Compound & System & Method & Remark & ΔBE(N 1s) vs. the interior mean of defect-free amorphous Si$_{4}$O$_{5}$N$_{2}$ [eV] \\
\hline
Si$_{4}$O$_{5}$N$_{2}$/Si(001) & N atom (bonded to 3 Si at 1.69 to 1.75 Å; 4.0 Å from the defect's centre; 0.4 Å into the amorphous Si4O5N2 from the interface) at a regular Si-Si bond with added 2 H (charge 0; 1.0 Å into the Si from the interface) in a stack & HSE06 ΔSCF & atoms' shifts narrowly missed their lab check; one small model of the interface; a bond of the stack has broken & -0.89 \\